First-principles data

| compound | symmetry | functional | remark | formation energy referenced to the P-6m2 phases of NaLiBa6N2 and NaLiCa6N2 [meV atom⁻¹] |
|---|---|---|---|---|
| Ba2Ca4LiN2Na | Amm2 | r2SCAN | doubtful: it includes the strain energy of another functional's geometry | 16.52 |